TASK predicts that the (110) surface of Li2CdGeS4 in Pmn21 (10.2 Å film) has an electron affinity of 2.3 eV.

HSE06 hybrid DFT predicts that the (100) surface of MnFeCoNi in I-4m2 (5.2 Å film) has a work function Φ of 4.2 eV.